Simulation summary

Calculations on the W$_{\mathrm{Mg}}$ defect in ordered Mg$_{0.5}$Zn$_{0.5}$O (Pmc2$_1$) (chemically ordered alloy) with HSE yield an emission linewidth at 300 K for electron capture by the +3 charge state of 0.75 eV.
With DD-RSH-CAM, we obtain for the K$_{\mathrm{Zr}}$ defect in ordered Hf$_{0.5}$Zr$_{0.5}$O$_2$ (P-1) (chemically ordered alloy) (remark: a charge may not be stable) an emission linewidth at 300 K for electron capture by the -2 charge state of 0.83 eV.
Calculations on the Mn$_{\mathrm{Ga}}$ defect in ordered Ga$_{0.25}$Al$_{0.75}$P (P-43m) (chemically ordered alloy) with DD-RSH-CAM (remark: a charge may not be stable; this method missed its lab check on levels) yield an emission linewidth at 300 K for electron capture by the 0 charge state of 0.26 eV.